First-principles data

amorphous SiO2 film surface with an areal OH density of 4.1/nm², RuO4 adsorbed, slab cell with a surface area of 1.45 nm²; transition-state theory on rev-vdW-DF2//r2SCAN+rVV10 (remark: not checked against measurements; one patch of a glass that a learned potential made; the slab has a lower form); Arrhenius activation energy Ea,des for desorption of the intact molecule, T = 250 °C: 0.38 eV; decadic logarithm of the molecular desorption rate constant in s⁻¹ at 150 °C: 10.6; decadic logarithm of the molecular desorption rate constant in s⁻¹ at 250 °C: 11.5; decadic logarithm of the molecular desorption rate constant in s⁻¹ at 350 °C: 12.1; decadic logarithm of the molecular desorption rate constant in s⁻¹ at 450 °C: 12.5
amorphous Si3N4 surface with 4.3 NH2 nm⁻² and 4.3 NH nm⁻², trimethylaluminium adsorbed, slab cell with a surface area of 1.16 nm²; transition-state theory on optB88-vdW//r2SCAN+rVV10 (remark: not checked against measurements; one patch of a glass that a learned potential made; the slab has a lower form); Arrhenius activation energy Ea,des for desorption of the intact molecule, T = 250 °C: 1.51 eV; decadic logarithm of the molecular desorption rate constant in s⁻¹ at 150 °C: 1.0; decadic logarithm of the molecular desorption rate constant in s⁻¹ at 250 °C: 4.4; decadic logarithm of the molecular desorption rate constant in s⁻¹ at 350 °C: 6.7; decadic logarithm of the molecular desorption rate constant in s⁻¹ at 450 °C: 8.4